Simulation summary

## F-terminated Si(111) with one F per top-layer Si atom, etch step ClF(g) → Cl (on the site's own Si) + F (on the site's own Si), with the surface's Si-Si (the named bond) and Si-F parted, and Si-F formed (the first reaction of ClF near the Si-Si back bond of (*Si)3SiF), surface area of 1.15 nm² per cell
r2SCAN+rVV10 results
r(F-Cl) at the TS, bond broken: 1.88 Å
lower bound on the imaginary frequency of the transition state: 427 cm⁻¹